{"formula": "MgCd3Zn2S6", "sg": "P3m1, No. 156", "xc": "hybrid DFT (HSE06)", "cell volume per atom [Å³ per atom]": 23}
{"formula": "Sr3PtAl2InSi2", "sg": "Amm2", "xc": "DFT (PBEsol)", "cell volume per atom [Å³ per atom]": 23}